Calculations on the second transition state in the aqueous cleavage of the P-F bond of [PH(O)2-F]⁻ by acid hydrolysis with H3O⁺ (3 further explicit waters, etchant at 1 mol/L, associative path; at this point: H transfer) with ωB97M-V/SMD//B3LYP-D4 yield a P-F Wiberg bond order (bond to the leaving group) of 0.42, an intrinsic atomic orbital charge on the central P of 1.98 e and an intrinsic atomic orbital charge on the leaving F of -0.67 e.